DFT results

Mn2Sc7S10 [#12]
functional: r²SCAN
formation energy: -1.9 eV/atom

LaPt2Si2 [P4/nmm]
functional: GGA-PBEsol
formation energy: -1.2 eV/atom

LiMnF3 [Pna21]
functional: GGA-PBE
formation energy: -2.6 eV/atom

FeHf(BO3)2 [P-1]
functional: r2SCAN+U
formation energy: -2.8 eV/atom

KV3O5 [#4]
functional: r2SCAN+U
formation energy: -2.4 eV/atom

anhydrous calcium sulfate (CaSO4) [#63]
functional: GGA-PBE
formation energy: -2.2 eV/atom
measured: formation enthalpy -1434.5 kJ/mol (298 K, anhydrous)

defect chalcopyrite cadmium selenogallate
functional: r2SCANh
formation energy: -0.8 eV/atom

BaVO3 [#194]
functional: GGA-PBE
formation energy: -2.6 eV/atom

europium(II) thiosilicate (Eu2SiS4) [#11]
functional: r²SCAN
formation energy: -1.7 eV/atom

KNaCdTe2 [#10]
functional: r²SCAN
formation energy: -1.0 eV/atom

Al2VO3(OH)3 [#19]
functional: r2SCAN+U+rVV10
formation energy: -2.4 eV/atom

CaYMn2O6 [#11]
functional: r²SCAN
formation energy: -2.9 eV/atom

Mo3Se3Cl [#148]
functional: r2SCAN+rVV10
formation energy: -0.7 eV/atom

Sr2PtO3 [#71]
functional: HSE
formation energy: -2.1 eV/atom

pentlandite-type Co8PdS8
functional: r²SCAN
formation energy: -0.4 eV/atom

Li2GaGe [#194]
functional: r²SCAN
formation energy: -0.2 eV/atom